DFT results

gaseous As(NEtMe)2(OH), name: bis(ethylmethylamino)(hydroxy)arsine / ωB97M-V//ωB97X-D3(BJ) / energy of the optimised cation relative to the vertically ionised molecule: -0.62 eV
gaseous P(SMe)3, name: tris(methanethiolato)phosphine / ωB97M-V//ωB97X-D3(BJ) / energy of the optimised cation relative to the vertically ionised molecule: -0.54 eV
gaseous Co(MeCp)(C4H6), name: (butadiene)(methylcyclopentadienyl)cobalt / ωB97M-V//ωB97X-D3(BJ) / energy of the optimised cation relative to the vertically ionised molecule: -0.40 eV
gaseous SbMe2(NEt2), name: (diethylamido)dimethylantimony / ωB97M-V//ωB97X-D3(BJ) / energy of the optimised cation relative to the vertically ionised molecule: -0.51 eV
gaseous LaH(NEtMe)2, name: bis(ethylmethylamido)hydridolanthanum / ωB97M-V//ωB97X-D3(BJ) / energy of the optimised cation relative to the vertically ionised molecule: -0.72 eV / anion relaxation energy (E_relaxed − E_neutral geometry): -0.10 eV
gaseous AsMe2(tBu), name: (tert-butyl)dimethylarsine / ωB97M-V//ωB97X-D3(BJ) / energy of the optimised cation relative to the vertically ionised molecule: -0.58 eV
gaseous PdF(acac), name: (acetylacetonato)fluoropalladium / ωB97M-V//ωB97X-D3(BJ) / energy of the optimised cation relative to the vertically ionised molecule: -0.33 eV / anion relaxation energy (E_relaxed − E_neutral geometry): -0.66 eV
gaseous MoO2Cl2(thf), name: dichlorodioxo(tetrahydrofuran)molybdenum / ωB97M-V//ωB97X-D3(BJ) / cation total energy change from the neutral's equilibrium geometry to its own (a weakly bound complex of fragments): -1.25 eV / ΔE for relaxation of the anion from the neutral geometry to a weakly bound fragment complex: -1.11 eV